amorphous indium gallium zinc oxide with an atomic ratio of In:Ga:Zn = 5:1:6, Zn atom (neighbours O at 1.97, 1.98 and 1.98 Å; H at 1.59 Å; nearest metal Zn at 2.84 Å; 1.59 Å from the defect) at an O vacancy with one H 2.5 Å away (charge -1; as H on metal; the missing O was bonded to 2 In and 2 Zn; the metals nearest to the vacant site are In at 1.6 Å, In at 1.9 Å, In at 2.5 Å, Zn at 2.5 Å and Zn at 2.8 Å); r2SCAN ΔSCF (remark: not checked against measurements; a learned potential made the glass; it may ionize in a larger cell; metals trap two of the electrons, and in HSE06 such forms are almost never as stable as charge +1; includes a lasting rearrangement of the glass; without the cell's charged background, about 0.2 eV higher per unit of positive charge); Zn 2p XPS binding energy shift vs. the mean over Zn atoms in the defect-free film -0.06 eV
indium zinc oxide (amorphous, 5 In per 1 Zn), Zn atom (neighbours O at 1.87, 1.92, 1.96 and 2.21 Å; nearest metal Zn at 2.60 Å; 2.49 Å from the defect) at an O vacancy (charge +2; the missing O was bonded to 1 In and 2 Zn; nearest metals In at 2.2 Å, Zn at 2.3 Å, Zn at 2.5 Å, In at 3.2 Å and In at 3.7 Å); LAK ΔSCF on r2SCAN geometries (remark: not checked against measurements; a learned potential made the glass; without the cell's charged background, about 0.2 eV higher per unit of positive charge); Zn 2p XPS binding energy shift vs. the mean over Zn atoms in the defect-free film 0.42 eV
amorphous In-Zn oxide (In:Zn = 1:3), Zn atom (neighbours O at 1.97, 1.99 and 2.03 Å; H at 1.59 Å; nearest metal Zn at 2.75 Å; 1.59 Å from the defect) at an O vacancy with one H 3.9 Å away (charge -1; as H on metal; the missing O was bonded to 1 In and 3 Zn; the metals nearest to the vacant site are Zn at 1.5 Å, Zn at 1.7 Å, Zn at 1.8 Å, Zn at 2.6 Å and Zn at 2.9 Å); LAK ΔSCF on r2SCAN geometries (remark: not checked against measurements; a learned potential made the glass; metals trap two of the electrons, and in HSE06 such forms are almost never as stable as charge +1; without the cell's charged background, about 0.2 eV higher per unit of positive charge); Zn 2p XPS binding energy shift vs. the mean over Zn atoms in the defect-free film -0.12 eV
β-Ga2O3 (space group C2/m), Si on Ga's site next to Zn on Ga's site, charge 0, on the Ga site with 4 O at 1.84 to 1.87 Å, atom: Zn with 4 O at 1.90 to 1.99 Å, part of the defect; r2SCAN ΔSCF (remark: such values missed their lab check, which had only other elements); Zn 2p BE shift referenced to the zinc-on-gallium defect with charge -1 0.59 eV; initial-state Zn 2p binding-energy shift with respect to the Zn_Ga defect with charge -1 0.87 eV; final-state contribution to the Zn 2p core-level shift relative to Zn on the Ga site in charge state -1 -0.28 eV